Computed values

| Crystal | Space group | System | Functional | Result | experimental value |
|---|---|---|---|---|---|
| orthorhombic Ti3Sn | - | - | GGA-PBEsol | density ρ 6.28 g/cm³; ΔE vs. competing phases -37 meV/atom; total density of states (TDOS) at EF 0.88 per eV per atom | Ti3Sn (P63/mmc): density = 6 g/cm³ |
| tetragonal Mn2Co4NiSiB2 | P4/mbm, no. 127 | - | phonons alone in PBEsol, with the spins held in order, at 300 K | phonon-limited electrical resistivity at 300 K 33.41 uOhm cm; phonon-limited electron mean free path at 300 K 8.5 nm | - |
| Y2Te3 | Fddd | - | strained cells' levels (r2SCAN, without spin-orbit coupling) | conduction-band deformation potential 3.5 eV | - |
| Pr2CuSi | P21/m | (100) surface | r2SCAN meta-GGA | surface energy per unit area 0.69 J/m² | - |
| cubic YGa3 | Pm-3m, no. 221 | - | r2SCAN meta-GGA | E_form -0.54 eV/atom | - |
| monoclinic Lu2WO6 | P2/c, no. 13 | - | HSE06 hybrid DFT | calculated direct gap Eg^dir 4.81 eV; density ρ 9.70 g/cm³; ΔE vs. competing phases -13 meV/atom | - |
| tetragonal YCo2Si2 | I4/mmm, no. 139 | - | r2SCAN+rVV10 | compression modulus 161 GPa | - |
| alpha-AgGaO2 | R-3m | - | HSE06 hybrid DFT | electron density-of-states effective mass (HSE06) 0.38 m₀; Nv*K* (electrons, HSE06) 1.1; minimum eigenvalue of the electron effective mass tensor at the HSE06 level 0.25 m₀; largest principal electron effective mass (HSE06) 0.49 m₀; assured n-type complexity factor calculated with the HSE06 hybrid functional 1.1; assured HSE06 electron DOS effective mass 0.38 m₀ | - |
| delta1-lithium zinc phosphate | - | - | r2SCAN meta-GGA | net spin moment 0.00 μB/atom | - |
| Cu3Ga | I4/mmm | - | r2SCAN meta-GGA | net spin moment 0.00 μB/atom | - |
| pyrite-type platinum diphosphide | - | - | AMSET (on r2SCAN's bands) | μe in the photodiode 1116.7 cm² V⁻¹ s⁻¹; mobility μp of holes in the photodiode material 1550.1 cm² V⁻¹ s⁻¹ | - |
| trigonal zinc tin nitride (ZnSnN2) | P3m1, no. 156 | (11-20) face | r2SCAN meta-GGA | surface energy per unit area 1.52 J/m² | - |